Relaxed structures from a DFT study of an O vacancy near the interface of monoclinic HfO2(001) on amorphous SiO2

They can include metastable forms and reference structures, such as a clean host or a free molecule. Learned potentials proposed many of the starting structures, and made any amorphous part.

A reaction's end (H2Hf50O177Si39), relaxed in HSE06:
268
Lattice="11.4649 0 0 0.1224 11.5557 0 0 0 26.6217" pbc="T T T"
O 10.502 1.863 0.126
O 0.541 4.107 0.109
O 2.847 8.662 0.112
O 7.93 8.863 0.105
O 3.434 11.334 0.089
O 1.198 6.773 0.248
O 6.111 4.114 0.324
H 7.07 6.403 0.426
O 2.784 2.316 0.527
O 9.628 5.338 0.491
O 0.559 9.342 0.527
O 7.43 0.227 0.67
Hf 5.668 11.336 0.684
H 5.121 7.254 0.949
Hf 9.955 9.046 0.974
Hf 3.26 6.763 1.11
Hf 0.782 2.246 1.248
Hf 7.692 4.6 1.24
Hf 9.089 0.836 1.417
Hf 4.719 3.167 1.403
Hf 11.514 5.588 1.612
Hf 6.849 7.847 1.649
Hf 2.389 10.126 1.558
O 1.189 0.332 1.795
O 8.291 2.728 1.807
O 3.643 4.907 1.819
O 5.82 9.62 1.824
O 10.598 7.376 2.028
O 5.461 1.452 2.39
O 10.095 10.696 2.41
O 0.883 3.797 2.573
O 3.229 8.373 2.589
O 7.768 6.13 2.651
O 8.547 8.655 2.704
O 10.814 1.755 2.754
O 6.266 4.038 2.837
O 1.711 6.287 2.77
O 3.886 10.956 2.758
O 3.503 2.833 3.242
O 8.142 0.584 3.301
O 10.33 5.138 3.263
O 1.231 9.754 3.281
O 5.816 7.502 3.413
Hf 0.199 0.008 3.667
Hf 7.142 2.317 3.673
Hf 2.618 4.599 3.717
Hf 9.468 6.984 3.747
Hf 4.852 9.318 3.702
Hf 3.976 1.04 4.038
Hf 8.652 10.308 4.087
Hf 10.848 3.35 4.18
Hf 6.312 5.662 4.232
Hf 1.753 7.953 4.155
O 1.931 0.775 4.422
O 6.645 10.011 4.437
O 8.847 3.061 4.521
O 4.306 5.358 4.522
O 11.225 7.56 4.581
O 5.861 1.324 5.04
O 1.299 3.631 5.122
O 10.531 10.555 5.05
O 8.22 5.941 5.201
O 3.637 8.247 5.156
O 11.145 1.468 5.344
O 4.378 10.712 5.33
O 6.602 3.785 5.403
O 2.044 6.08 5.404
O 8.945 8.395 5.369
O 3.592 2.04 5.909
O 1.357 8.983 5.927
O 8.268 11.292 5.917
O 10.494 4.377 5.981
O 5.937 6.623 6.058
Hf 1.591 1.734 6.29
Hf 10.844 8.624 6.349
Hf 6.272 10.961 6.284
Hf 8.48 4.059 6.371
Hf 3.912 6.358 6.381
Hf 9.89 0.415 6.715
Hf 5.312 2.748 6.725
Hf 3.112 9.659 6.741
Hf 0.767 5.065 6.801
Hf 7.695 7.349 6.817
O 2.138 11.444 7.047
O 8.963 2.229 7.14
O 6.709 9.129 7.103
O 4.365 4.536 7.154
O 11.306 6.858 7.243
O 10.87 10.278 7.648
O 6.199 1.043 7.66
O 1.645 3.353 7.722
O 8.566 5.65 7.811
O 3.992 7.962 7.769
O 0.098 1.285 7.95
O 4.776 10.52 7.926
O 7.016 3.619 8.004
O 2.441 5.917 8.036
O 9.347 8.193 8.031
O 8.816 0.077 8.517
O 4.274 2.429 8.541
O 2.003 9.301 8.504
O 11.153 4.709 8.632
O 6.656 7.035 8.688
Hf 7.905 1.867 8.908
Hf 5.659 8.809 8.939
Hf 1.085 11.111 8.875
Hf 3.318 4.206 8.975
Hf 10.225 6.511 9.077
Hf 4.696 0.595 9.287
Hf 0.153 2.889 9.378
Hf 9.37 9.829 9.363
Hf 7.095 5.204 9.454
Hf 2.484 7.558 9.454
O 2.7 0.255 9.668
O 7.383 9.538 9.727
O 9.63 2.435 9.874
O 5.087 4.888 9.867
O 0.524 7.103 9.926
O 11.25 10.135 10.203
O 6.579 0.843 10.257
O 2.015 3.178 10.309
O 8.957 5.387 10.426
O 4.417 7.738 10.39
O 0.46 0.991 10.549
O 7.334 3.29 10.54
O 5.13 10.229 10.511
O 2.825 5.601 10.633
O 9.688 7.922 10.719
O 4.31 1.62 11.068
O 2.104 8.837 11.104
O 8.96 10.953 11.136
O 11.246 3.86 11.259
Hf 2.314 1.208 11.528
O 6.702 6.114 11.513
Hf 9.213 3.619 11.598
Hf 4.697 5.922 11.627
Hf 7.055 10.455 11.603
Hf 0.109 8.254 11.707
Hf 6.12 2.197 11.798
Hf 10.746 11.534 11.831
Hf 3.846 9.465 11.898
Hf 1.548 4.588 12.028
O 3.014 11.138 12.345
Hf 8.401 7.021 12.374
O 7.518 8.752 12.364
O 4.999 3.854 12.491
O 1.453 6.875 12.572
O 11.002 9.837 12.707
O 9.623 1.646 12.804
O 2.532 2.887 12.847
O 7.194 0.668 12.881
O 7.602 3.067 13.047
O 3.997 7.704 12.994
O 9.344 4.932 13.098
O 5.448 10.504 13.085
O 0.676 0.645 13.154
O 10.47 7.066 13.157
O 3.276 5.387 13.267
Si 3.987 3.104 13.542
O 4.768 1.596 13.598
O 0.469 4.778 13.647
Si 2.708 6.879 13.586
Si 8.234 1.701 13.652
Si 10.585 5.584 13.927
Si 5.018 0.049 14.233
O 8.036 6.913 14.345
O 1.59 9.813 14.262
Si 0.805 11.268 14.463
O 3.885 3.515 15.054
O 2.301 7.4 15.063
O 3.905 11.048 15.068
O 10.767 10.997 15.061
O 8.178 1.678 15.274
O 6.116 0.251 15.387
O 10.425 5.415 15.527
Si 1.604 8.79 15.53
O 8.955 9.066 15.554
O 1.49 0.396 15.712
Si 8.18 7.638 15.758
O 11.524 8.623 15.941
Si 10.338 9.741 16.003
Si 6.869 1.385 16.239
Si 2.88 11.119 16.295
O 5.979 2.738 16.447
O 6.723 7.877 16.388
Si 4.585 3.582 16.493
O 2.436 9.593 16.675
O 4.742 5.159 16.784
O 8.937 6.825 16.967
Si 10.205 5.837 17.064
O 3.503 2.965 17.506
O 10.216 10.28 17.503
O 3.393 0.319 17.558
O 11.503 6.617 17.627
O 4.522 7.716 17.615
O 7.188 0.766 17.695
Si 6.034 8.311 17.765
Si 4.119 6.167 17.896
O 6.284 9.893 17.885
O 2.531 6.027 18.029
O 10.008 4.616 18.151
Si 3.054 1.686 18.363
O 1.48 1.697 18.685
Si 7.014 11.073 18.715
Si 1.144 6.369 18.766
Si 10.047 10.559 19.067
O 6.585 7.659 19.156
O 4.822 5.694 19.267
O 10.727 0.35 19.429
O 8.451 10.672 19.364
Si 10.684 4.341 19.629
O 3.954 1.725 19.683
O 0.629 5.14 19.68
O 1.314 7.682 19.672
Si 0.365 1.446 19.835
O 10.737 9.367 19.924
O 5.945 11.398 19.877
O 10.99 2.806 19.978
Si 6.048 6.408 20.025
O 7.26 5.372 20.218
Si 0.712 8.903 20.511
O 1.81 10.105 20.46
Si 4.805 0.797 20.681
O 9.723 4.852 20.822
O 1.167 0.984 21.186
Si 8.258 5.022 21.44
O 5.805 1.747 21.501
O 5.43 6.811 21.475
O 3.79 11.547 21.545
Si 2.189 11.23 21.577
O 7.707 3.635 22.127
O 5.166 4.202 22.052
O 0.524 8.487 22.069
Si 6.221 3.016 22.383
O 8.246 6.29 22.47
Si 5.038 5.723 22.606
O 1.715 10.611 23.02
O 3.593 5.909 23.25
Si 0.735 9.352 23.415
O 6.077 5.866 23.83
O 6.084 2.437 23.9
Si 7.47 6.651 23.86
O 10.776 9.855 23.961
O 7.18 8.193 24.222
O 10.138 0.745 24.349
O 11.268 3.03 24.455
O 1.834 4.635 24.485
O 8.282 10.457 24.5
O 3.53 1.466 24.596
O 1.319 8.427 24.606
Si 3.324 5.19 24.686
O 10.888 5.585 24.796
Si 9.807 10.809 24.811
Si 4.848 2.412 24.921
O 4.251 3.896 24.969
O 8.335 5.985 25.033
Si 0.415 4.376 25.114
Si 11.102 1.65 25.229
Si 7.292 9.428 25.281
O 1.133 1.103 25.694
Si 9.748 6.241 25.729
O 5.941 10.189 25.685
O 3.566 6.177 25.891
Si 2.772 1.12 25.987
O 10.168 7.751 26.017
Si 1.347 8.264 26.202
O 5.212 1.779 26.384
O 9.962 10.796 26.428
